Computed values

When gold-site nickel (4-fold site) in orthorhombic BaAu2GaSi in Cmme, orthorhombic (1 in every 12 substituted) is calculated with DFT-HSE06, the density of states within about 0.4 eV of the Fermi level is 0.421 states/eV per atom. We ran HSE12 on the neutral nitrogen interstitial in tetragonal CoAl2 in P4/mmm, tetragonal (cell size N_atoms = 24) and found that its density of states within about 0.4 eV of the Fermi level is 0.195 states/eV per atom. When trigonal Ta2Nb2W7Mo in P3m1, trigonal is calculated with DFT-r2SCAN, the density of states within about 0.4 eV of the Fermi level is 0.461 states/eV per atom. We ran GW (G0W0@PBEsol) on cubic TiO in Fm-3m, cubic and found that its density of states within about 0.4 eV of the Fermi level is 0.732 states/eV per atom. We ran DFT-PBEsol on Hf2Ta2NbC5 in I4/mmm and found that its density of states within about 0.4 eV of the Fermi level is 0.289 states/eV per atom. We ran DFT-r2SCAN on Al7InP8 in P-3m1 and found that its density of states within about 0.4 eV of the Fermi level is 0.179 states/eV per atom and its energy of mixing from AlP and InP in the P63/mmc structure is 36.01 meV/atom. We ran DFT-r2SCAN on orthorhombic CaMg2Pt in Pnma, orthorhombic and found that its density of states within about 0.4 eV of the Fermi level is 0.459 states/eV per atom. When anti-CdI2-type Ti2O is calculated with WC, the density of states within about 0.4 eV of the Fermi level is 0.418 states/eV per atom. We ran DFT-HSE06 on rhombohedral Ti2InS in R3m, rhombohedral and found that its density of states within about 0.4 eV of the Fermi level is 0.550 states/eV per atom. When a neutral Zr vacancy (14-fold site) in Zr6CoSe2 in P31m (27-atom cell) is calculated with GAM, the density of states within about 0.4 eV of the Fermi level is 0.805 states/eV per atom. We ran DFT-HSE06 on rhombohedral MgNi2AsO6 in R3, rhombohedral (remark: doubtful: the cell's symmetry or starting geometry may have kept it from a lower structure) and found that its density of states within about 0.4 eV of the Fermi level is 0.176 states/eV per atom, its spin polarisation near the Fermi level is 100 % and its largest spin moment on one atom is 1.628 μB. We ran r2SCAN+rVV10+SOC on the neutral silicon self-interstitial in monoclinic Y4SiSbTe2 in P2/m, monoclinic (cell size N_atoms = 32) and found that its density of states within about 0.4 eV of the Fermi level is 0.318 states/eV per atom. When MnFeCoPd in P4mm is calculated with SOGGA, the density of states within about 0.4 eV of the Fermi level is 1.251 states/eV per atom, the spin polarisation near the Fermi level is 11.53 % and the largest spin moment on one atom is 2.694 μB. When orthorhombic Ba2Au3Si in Pmm2, orthorhombic is calculated with DFT-HSE06, the density of states within about 0.4 eV of the Fermi level is 0.448 states/eV per atom. We ran r2SCAN+D3(BJ)-ATM on arsenic-site selenium (next to 1 Ca, 3 Y and 2 Zr) in monoclinic CaY2ZrAs4 in P2/m, monoclinic (1 in every 16 substituted) and found that its density of states within about 0.4 eV of the Fermi level is 0.146 states/eV per atom. We ran v2-sregTM on orthorhombic TiNbW4N6 in Pmm2, orthorhombic and found that its density of states within about 0.4 eV of the Fermi level is 0.426 states/eV per atom. We ran OFR2 on DyPd2In in Fm-3m and found that its density of states within about 0.4 eV of the Fermi level is 1.488 states/eV per atom, its spin polarisation near the Fermi level is -66.02 % and its largest spin moment on one atom is 4.612 μB. When trigonal Os3As2 in P-3m1, trigonal is calculated with DFT-r2SCAN, the density of states within about 0.4 eV of the Fermi level is 0.660 states/eV per atom. When In substituting for Ga in RhCoZnGa in F-43m (1 in 8) is calculated with DFT-HSE06, the density of states within about 0.4 eV of the Fermi level is 0.301 states/eV per atom. We ran r2SCAN+SOC on tantalum-site zirconium in tetragonal Ta4Mo5 in I4/mmm, tetragonal (1 in every 12 substituted) and found that its density of states within about 0.4 eV of the Fermi level is 0.681 states/eV per atom. We ran DFT-PBEsol on monoclinic TaNbMoAl9 in Cm, monoclinic and found that its density of states within about 0.4 eV of the Fermi level is 0.273 states/eV per atom, its spin polarisation near the Fermi level is 10.20 % and its largest spin moment on one atom is 0.328 μB. When In substituting for Co in L12 TaCo3 in Pm-3m (1 in 24) is calculated with DFT-PBEsol, the density of states within about 0.4 eV of the Fermi level is 1.002 states/eV per atom. When cubic TaNb6In in Pm-3, cubic is calculated with DFT-r2SCAN, the density of states within about 0.4 eV of the Fermi level is 0.934 states/eV per atom. When a neutral Mo vacancy (next to 6 Se) in TaMo3Se7Te in Cm (24-atom cell) is calculated with HSE12s, the density of states within about 0.4 eV of the Fermi level is 0.220 states/eV per atom.